First-principles data

Formula	Space group	System	Theory	Remark	Result
Co2Pd2GeSi	P4mm	-	DFT (LDA)	-	D(E) averaged from about 0.2 eV below to about 0.2 eV above EF 1.067 states/eV per atom; maximum atom-resolved spin moment 0.000 μ_B
tetragonal Nb5RuGe2	P-4m2, tetragonal	-	OFR2	-	computed band gap 0.00 eV
trigonal HfSi5CGe5	P3m1, trigonal	-	DFT-r2SCAN	-	atomic volume 20.4 Å³ per atom
rhombohedral Ti2Mg5	R-3m, rhombohedral	-	MACE-MPA-0 (machine-learned potential)	-	c44 15.79 GPa; polycrystalline Poisson's ratio ν (Hill average) 0.353; longitudinal wave speed cL in a polycrystal 5.517 km s⁻¹; isotropic aggregate VS 2.627 km s⁻¹; Debye temperature derived from elastic moduli 319.2 K
BaTiO3	Amm2	+3.6% shear strain between [001] and [010]	DFT-PBEsol	doubtful	reciprocal of the direction-averaged inverse hole effective mass 1.196 m_0
tetragonal Cu2CrGeSe4	I-42m, tetragonal	biaxial ε∥ = -1.5%, (001) plane	DFT-PBEsol	-	magnetic moment 0.47 Bohr magnetons per atom
monoclinic SnPtSSe3	Cm, monoclinic	-	LAK	-	reciprocal of the direction-averaged inverse hole effective mass 0.500 m_0; 50th-percentile optical transition energy 3.950 eV
orthorhombic Cu3Te2	Cmcm, orthorhombic	lattice parameters set to Pd3Te2 values	DFT-PBEsol	-	D(E) averaged from about 0.2 eV below to about 0.2 eV above EF 0.533 states/eV per atom
rhombohedral ZnSiO3	R32, rhombohedral	under biaxial strain of -1.5% in the (0001) plane, other dimensions fixed	DFT-r2SCAN	doubtful	reciprocal of the direction-averaged inverse hole effective mass 1.274 m_0
tetragonal RuCo3	P4/mmm, tetragonal	lattice parameters set to FeCo3 values	MGGAC	-	D(E) averaged from about 0.2 eV below to about 0.2 eV above EF 0.801 states/eV per atom; DOS spin polarization near EF -46.67 %; maximum atom-resolved spin moment 2.160 μ_B
rhombohedral Hf2NbMo3	R-3m, rhombohedral	biaxial ε∥ = -2%, (0001) plane	PBEsol+D3(BJ)	-	atomic volume 17.1 Å³ per atom
Ti2Tl3	Fdd2	+2.4% shear strain between [001] and [010]	DFT-r2SCAN	-	D(E) averaged from about 0.2 eV below to about 0.2 eV above EF 0.649 states/eV per atom; elastic strain energy 1.313 meV atom⁻¹; shearing stress (τ) 0.813 GPa